DFT results

C₄H₉N₇ (P2₁/m, monoclinic), at 4 gigapascals
functional: r2SCAN+rVV10
calculated band gap: 5.0 eV